{"compound": "ZnGa2S4", "space_group": "I-42m", "method": "r2SCAN", "energy separation ΔE to the next valence band [eV]": 0.00}